Calculated properties

Crystal & System & Method & Remark & Result \\
\hline
Al(CH$_3$)/NiAl(100) adlayer system with Al termination & slab area 1.0 × 10⁻¹⁴ cm² per cell & optB88-vdW//rev-vdW-DF2 & not checked against measurements & average formation energy per adsorbate at a coverage of 1.0 nm⁻², relative to bulk Al and gas-phase CH$_4$ and H$_2$ -0.69 eV; average formation energy per adsorbate at a coverage of 2.0 nm⁻², relative to bulk Al and gas-phase CH$_4$ and H$_2$ -0.64 eV; average formation energy per adsorbate at a coverage of 4.0 nm⁻², relative to bulk Al and gas-phase CH$_4$ and H$_2$ -0.53 eV; average formation energy per adsorbate at a coverage of 6.0 nm⁻², relative to bulk Al and gas-phase CH$_4$ and H$_2$ -0.42 eV; average formation energy per adsorbate at a coverage of 7.0 nm⁻², relative to bulk Al and gas-phase CH$_4$ and H$_2$ -0.34 eV; average formation energy per adsorbate at a coverage of 8.0 nm⁻², relative to bulk Al and gas-phase CH$_4$ and H$_2$ -0.23 eV \\
an adlayer of atomic P on Al-terminated Ni2Al3(10-11) & 1.21 nm² cell & optB88-vdW//rev-vdW-DF2 & not checked against measurements & average formation energy per adsorbate at a coverage of 0.8 nm⁻², relative to gas-phase PH$_3$ and H$_2$ -2.07 eV; average formation energy per adsorbate at a coverage of 2.5 nm⁻², relative to gas-phase PH$_3$ and H$_2$ -2.04 eV; average formation energy per adsorbate at a coverage of 4.1 nm⁻², relative to gas-phase PH$_3$ and H$_2$ -1.98 eV; average formation energy per adsorbate at a coverage of 5.0 nm⁻², relative to gas-phase PH$_3$ and H$_2$ -1.68 eV; average formation energy per adsorbate at a coverage of 6.6 nm⁻², relative to gas-phase PH$_3$ and H$_2$ -1.25 eV; average formation energy per adsorbate at a coverage of 8.3 nm⁻², relative to gas-phase PH$_3$ and H$_2$ -1.02 eV \\
adlayer of dmap on Al/Cu-terminated θ-CuAl2(101) & 1.41 nm² cell, dmap: 1-dimethylamino-2-propoxide & r²SCAN+rVV10//rev-vdW-DF2 & not checked against measurements; the surface itself rearranges; at best metastable in rev-vdW-DF2; lies above a mixture of thinner and denser layers in rev-vdW-DF2 & adlayer energy of formation normalised per adsorbate, 2.8 adsorbates per nm², reference gases CH$_4$, H$_2$O, NH$_3$ and H$_2$ 3.66 eV \\
amidinate adlayer of MeC(NMe)2 on RuAl(110) terminated by both Al and Ru & 1.01 nm² cell, Me-amd: N,N'-dimethylacetamidinate & RPBE//rev-vdW-DF2 & not checked against measurements; the surface itself rearranges; at best metastable in rev-vdW-DF2; a forced packing, past saturation & Ē_f per adsorbate (θ = 4.9 nm⁻², zero of energy: CH$_4$(g), NH$_3$(g), H$_2$(g)) 7.45 eV \\